First-principles data

* cubic GeTe(100) covered by CoPt(001): r²SCAN+rVV10 minimum distance across the interface d_min 2.39 Å, interface dipole 0.25 eV
* AgCoO₂(0001) covered by Cr₃C(010): r²SCAN+rVV10 minimum distance across the interface d_min 2.57 Å, interface dipole 0.44 eV
* Fd-3m HfMo2(110) on Pnma GdGaO3(100): r²SCAN+rVV10 minimum distance across the interface d_min 2.06 Å, interface dipole -0.18 eV
* P4/mmm TiAl(101) on Fm-3m ZrO2(111): r²SCAN+rVV10 minimum distance across the interface d_min 1.86 Å, interface dipole 0.80 eV
* hexagonal CdS(11-20) covered by Pd₂Ge(10-10): r²SCAN+rVV10 minimum distance across the interface d_min 2.48 Å, interface dipole 0.08 eV
* Sb₂Se₃(100) covered by MgCu₂(110): r²SCAN+rVV10 minimum distance across the interface d_min 2.36 Å, interface dipole -0.50 eV
* CaS(100) covered by YNi₂(100): r²SCAN+rVV10 minimum distance across the interface d_min 2.29 Å, interface dipole 1.62 eV
* YScO₃(001) covered by Al(110): r²SCAN+rVV10 minimum distance across the interface d_min 1.78 Å, interface dipole 0.83 eV
* Th₃P₄(100) covered by NdS(100): r²SCAN+rVV10 minimum distance across the interface d_min 2.87 Å, interface dipole -0.82 eV
* P-6m2 MoP(10-11) on P-3m1 La2O3(01-11): r²SCAN+rVV10 minimum distance across the interface d_min 2.02 Å, interface dipole 1.94 eV
* Nb₂O₅(111) covered by TiSi₂(010) (Cmcm): r²SCAN+rVV10 minimum distance across the interface d_min 1.98 Å, interface dipole -1.08 eV
* InTaO₄(010) covered by TaO₂(100): r²SCAN+rVV10 minimum distance across the interface d_min 1.97 Å, interface dipole 1.10 eV